Simulation summary

When SnSi₅ (I4̄m2) is calculated with GGA-PBE, the frequency of the lowest Γ-point optical mode (negative values denote imaginary frequencies) is 85.72 cm-1.